We ran RPBE//rev-vdW-DF2 on the reaction MoCp2Cl2* + SiH3* → MoCp2Cl* + SiH3Cl* on Mo(110) (remark: this method puts whole depositions too far uphill) and found that its reaction energy with each species adsorbed separately is -1.81 eV.
When cyclo[C(C(C)(CH3))CHCHC(CH)CHCH]* → cyclo[C(C(C)(CH3))CHCHC(C)CHCH]* + H* on Ru(10-11) is calculated with optB88-vdW//rev-vdW-DF2 (remark: not checked against measurements), the reaction energy with each species adsorbed separately is -0.09 eV.